surface reaction Al(hfac)(CH₃)(a) → Al(CH₃)(a) + hfac(a) on Rh(100), hfac: hexafluoroacetylacetonate
functional: rev-vdW-DF2
d(Al–O) at the transition state for the bond being cleaved: 3.60 Å
TS imaginary mode frequency with a frozen slab (absolute value): 77 cm-1
Q_ads^TS (Bader, net): 0.15 e
zero-point energy correction to the forward activation energy: -0.04 eV

Mo(110), with half a layer of O in threefold hollows (2×1), band of the symmetric N-H stretch of weakly hydrogen-bonded NH2 bonded to two Mo (one mode per cell) at the reacting site after the step NH3 → NH2* + H* (NH3 dissociates at a bond to H), 1.1 nm² cell
functional: DFT-PBEsol
remark: the product may have lower forms
d_avg of the bonds involved in the stretching mode: 1.031 Å

Al₃Os₂ (space group I4/mmm), free-standing [100] nanowire (d = 0.47 nm), 4 atoms per repeat, as Al2Os2, 300 K, current along the wire
functional: DFT (r2SCAN)
remark: not checked against measurements; the relaxation wasn't fully converged; magnetic here, unlike the bulk, perhaps spuriously
ballistic conductance for a Fermi level shift of -0.2 eV: 3.38 G₀
ballistic conductance for a Fermi level shift of -0.1 eV: 3.20 G₀
ballistic conductance for a Fermi level shift of +0.1 eV: 3.49 G₀
ballistic conductance for a Fermi level shift of +0.2 eV: 3.57 G₀

gaseous MoOClBr, name: bromochlorooxomolybdenum
functional: binary-encounter-Bethe (BEB) theory on G0W0 levels//ωB97X-D3(BJ)
remark: not checked against measurements
70 eV total electron ionisation (EI) cross-section: 13.6 Å²
100 eV total electron ionisation (EI) cross-section: 13.2 Å²
200 eV total electron ionisation (EI) cross-section: 10.4 Å²
500 eV total electron ionisation (EI) cross-section: 6.10 Å²
1000 eV total electron ionisation (EI) cross-section: 3.69 Å²

Si3Ge (P-4m2) with Te on 3.12% of the Ge sites (3.8×10²⁰ cm⁻³), ordered alloy, periodic array of neutral dopants, at the undoped r2SCAN lattice, no spin-orbit coupling
functional: TASK on r²SCAN geometries
remark: the same calculation in HSE06 missed its lab check
calculated change in the gap between the host-like VBM and CBM on doping: -0.251 eV

GaN (space group P63mc) doped with 1.2×10²¹ cm⁻³ Sb (2.78% of the N sublattice), periodic array of neutral dopants, at the undoped r2SCAN lattice
functional: DFT (r2SCAN)
remark: not checked against measurements
average linear lattice strain if the cell were allowed to relax: 1.000 %
fractional change in the c lattice constant if the supercell were relaxed: 1.037 %
in-plane lattice strain (⊥ c) on relaxing the cell: 0.981 %
ratio of linear lattice strain to dopant concentration, ε/N: 8.19 Å³
calculated change in E_g due only to the lattice strain from the dopants: -0.203 eV

α-cristobalite SiO2(101) with 4.9 single silanols per nm², band of the Si-O stretch of OH bonded to Si (mixed with the motion of the slab's own bonds; the highest in wavenumber of 3 such; one mode per cell) at the reacting site after the step O-H* + SiPh(OMe)3 → O-SiPh(OMe)2* + MeOH, 1.6 nm² cell
functional: r²SCAN+rVV10
remark: such values missed their lab check in r2SCAN+rVV10; the product may have lower forms
harmonic frequency: 1008 cm-1
harmonic freq. (deuterated, H → D): 975 cm-1

step Al(CH₃)₂ClI* + Cu* -> Al(CH₃)ClI* + Cu(CH₃)* over Al/Cu-terminated η2-CuAl(001), axes b < c < a
functional: r²SCAN+rVV10//rev-vdW-DF2
remark: this method puts whole depositions too far uphill
reaction energy at infinite separation of the adsorbed species: -0.90 eV

gaseous AgCl(NH3), name: amminechlorosilver
functional: binary-encounter-Bethe (BEB) theory on G0W0 levels//ωB97X-D3(BJ)
remark: not checked against measurements
electron collisional ionisation rate coefficient in a Maxwellian plasma with kT_e = 2 eV: 6.2e-16 m³/s
electron collisional ionisation rate coefficient in a Maxwellian plasma with kT_e = 3 eV: 4.2e-15 m³/s
electron collisional ionisation rate coefficient in a Maxwellian plasma with kT_e = 5 eV: 2.3e-14 m³/s
electron collisional ionisation rate coefficient in a Maxwellian plasma with kT_e = 10 eV: 1e-13 m³/s

Al(C₂H₅)₂F(ads) → Al(C₂H₅)F(ads) + C₂H₅(ads) on mixed-terminated (Al/Ru) RuAl(110)
functional: RPBE//rev-vdW-DF2
remark: this method puts whole depositions too far uphill
reaction energy at infinite separation of the adsorbed species: -0.23 eV

ordered Sc₀.₁₂₅Al₀.₈₇₅N (space group Cm), Pb on the Al site, an ordered alloy, on the 2a site with 4 N neighbours at a mean 1.91 Å
functional: hybrid DFT (HSE06)
remark: a charge may not be stable; this method missed its lab check
lowest stable defect charge state: -2 e

substitutional B on the Ti site in amorphous TiSi, mean over sites
functional: DFT (r2SCAN)
remark: not checked against measurements; a learned potential made the glass; sites were chosen for an easy hop of the host's atom
E_m (hop into adjacent Ti vacancy): 1.13 eV